| Formula | Space group | System | Functional | Net spin moment of the cell [μB] | Largest spin moment on one atom [μB] |
|---|---|---|---|---|---|
| Al1 In2 N3 | P3m1 | point defect C(N) (site 1 of 6), 1 in 18 | PBE | 0.996 | 0.223 |